Calculations on Ba6Zn5 [Immm] with r2SCAN yield a saturation magnetisation μ_0M_s of 0.013 T and a spin polarization at the Fermi level of 4 %.

With r2SCAN, we obtain for CaCo5P3 [Cmcm, No. 63] a bulk elastic modulus of 174 GPa.

Calculations on CeCoSi [P4/nmm] with r2SCAN yield a total magnetic moment per atom of 0.12 μB per atom.

With r2SCAN, we obtain for ScNi2In [P6_3/mmc, No. 194] an interband part of Im ε(ω) at a photon energy of 3 eV of 13 and an interband part of Im ε(ω) at a photon energy of 5 eV of 6.5.